Calculated properties

hexagonal La2O3, clean (0001) surface, ordered monolayer of the phosphonic acid C6H7O3P (R-PO(OH)2 → RPO3H* + H*, R = phenyl, H* on a surface anion), grafting density 2.99 molecules/nm², 2 per simulation cell by r²SCAN+rVV10 on rev-vdW-DF2 geometries (remark: this kind of calculation missed its lab check; such changes were mostly too negative; protons moved, so the layer isn't quite the equation's product; includes a rearrangement of the surface) -> change in work function on coating (the step in the vacuum level, with no band bending) -0.55 eV
cleavage of the Sc–O bond by HF in water for the ScCl2(H2O)-OSc(OH)2(H2O) cluster model of Sc2O3, 3 additional explicit waters, etchant concentration 1 mol/L, via initial coordination of the entering group to the metal by ωB97M-V/SMD//B3LYP-D4 (remark: this method missed its lab check; the metal has fewer neighbors than in many solids, so may react far more easily than its film; the metal may hold too few waters; ωB97M-V's barriers on metals are below measured ones; forms with a further bridge, which can be much lower, were left out) -> Gibbs energy barrier at 25 °C (largest rise from the reactants or any minimum reached first) 57.2 kJ/mol, log10 of the Eyring rate per bond in s⁻¹ (25 °C, 1 mol/L of etchant) 2.8
activated complex in the gas-phase protolytic reaction between NbCl5 and PH3 that yields Nb(PH2)Cl4 and HCl, singlet-state reaction by ωB97X-D3(BJ) -> H-Cl distance (forming bond) 1.48 Å, H-Cl Mayer bond order (forming bond) 0.56
chd adsorbed on Mo(110) precovered with 2.3 (EtCp) per nm², 1.75 nm² cell, chd: 1,3-cyclohexadiene by optB88-vdW//rev-vdW-DF2 (remark: the same calculation in rev-vdW-DF2 missed its lab check on clean surfaces; the clean surface's cell may differ in width) -> change in adsorption energy from the clean surface (positive if weaker) 1.51 eV